Compound & Space group & Case & experiment & Theory & Remark & Result \\
\hline
ScIn2AlN4 & P-42m & - & - & MACE-MPA-0+D3(BJ) (machine-learned potential) & - & min. optical phonon freq. at Γ (imag. as negative) 105.6 cm^-1 \\
Li2AgH3 & C2/m & - & - & SevenNet-0+D3(BJ) (machine-learned potential) & - & min. optical phonon freq. at Γ (imag. as negative) 66.92 cm^-1 \\
Zr2Ni & I4/mcm & - & - & MACE-MPA-0 (machine-learned potential) & - & min. optical phonon freq. at Γ (imag. as negative) 81.02 cm^-1 \\
AlCuO₆Ti₂ & R3 & +2.4% biaxial strain in the (0001) plane & - & DFT (PBEsol) & - & min. optical phonon freq. at Γ (imag. as negative) 74.38 cm^-1 \\
PtS₂ & - & nanosheet & - & DFT (PBE) & - & min. optical phonon freq. at Γ (imag. as negative) 286.4 cm^-1 \\
β-tin Si & I4₁/amd & - & - & DFT (PBE) & - & min. optical phonon freq. at Γ (imag. as negative) 142.9 cm^-1 \\
Cu₂Ni & Fm3̄m & - & - & DFT (PBE) & - & min. optical phonon freq. at Γ (imag. as negative) 176.5 cm^-1 \\
GeIr₃Si₃Ti & Pm & - & - & SevenNet-0 (machine-learned potential) & doubtful: it relaxed to a cell whose proportions differ from the given one's by over 8% & min. optical phonon freq. at Γ (imag. as negative) 70.22 cm^-1 \\
wurtzite AlN & P63mc & -4.5% biaxial strain in the (11-20) plane & unstrained AlN (P63mc): electronic permittivity 4.6, refractive index 2.043 (extrapolated to infinite wavelength) & DFT (PBE) & - & min. optical phonon freq. at Γ (imag. as negative) 237.2 cm^-1; one-third of the trace of the high-frequency dielectric tensor 4.487; mean long-wavelength refractive index 2.118 \\
L12 PdCu3 & Pm-3m & - & - & DFT (PBE) & - & min. optical phonon freq. at Γ (imag. as negative) 153.5 cm^-1 \\
AuIn2Sn2 & I4mm & - & - & PET-OMAD-S (machine-learned potential) & - & min. optical phonon freq. at Γ (imag. as negative) 20.51 cm^-1 \\
HgBe4SSe4 & Imm2 & - & - & DFT (PBEsol) & - & min. optical phonon freq. at Γ (imag. as negative) 29.32 cm^-1 \\
AgZn & P4/mmm & - & - & DFT (PBE) & - & min. optical phonon freq. at Γ (imag. as negative) 143.4 cm^-1 \\
fluorite-type NiSi₂ & - & at 4.5 GPa & - & PET-MAD-S 1.6 (machine-learned potential) & - & min. optical phonon freq. at Γ (imag. as negative) 340.5 cm^-1 \\
MoSi₅TiW₂ & Cm & - & - & PET-MAD-S 1.6 (machine-learned potential) & - & min. optical phonon freq. at Γ (imag. as negative) 131.8 cm^-1 \\
B2 AlCo & - & -2% biaxial strain in the (001) plane & - & PET-OMat-S (machine-learned potential) & - & min. optical phonon freq. at Γ (imag. as negative) 334.3 cm^-1 \\